At the r2SCAN with half a core hole level, an O atom (neighbours Ga at 1.89 Å (which has 5 O), In at 2.06 Å (5 O), In at 2.13 Å (5 O)) in amorphous In-Ga mixed oxide with a molar In-to-Ga ratio of 1:2 (pristine structure from quench run 5, 1 eV line broadening, absolute energy scale set by the measured peak of ZnO) (remark: such values missed their lab check; a learned potential made the glass) shows a X-ray absorption onset E_onset at the O K edge (0.25 Mb criterion) of 531.83 eV, an O K-edge XAS centroid (528–548 eV) of 538.63 eV, an oxygen K-edge absorption peak energy (1st of 2 peaks) of 536.2 eV and an O K-edge absorption peak energy (2nd of 2 peaks) of 538.7 eV.
At the LAK with a full core hole on r2SCAN geometries level, an O atom (neighbours Ga at 1.93 Å (which has 4 O), Ga at 2.17 Å (6 O), In at 2.21 Å (6 O), In at 2.22 Å (5 O)) in amorphous In-Ga mixed oxide with a molar In-to-Ga ratio of 1:5 (pristine structure from quench run 2, 1 eV line broadening, absolute energy scale set by the measured peak of ZnO) (remark: such values missed their lab check; a learned potential made the glass) shows a X-ray absorption onset E_onset at the O K edge (0.25 Mb criterion) of 532.16 eV, an O K-edge XAS centroid (528–548 eV) of 538.20 eV, an oxygen K-edge absorption peak energy (1st of 3 peaks) of 533.6 eV, an O K-edge absorption peak energy (2nd of 3 peaks) of 539.1 eV and an O K-edge absorption peak energy (3rd of 3 peaks) of 543.9 eV.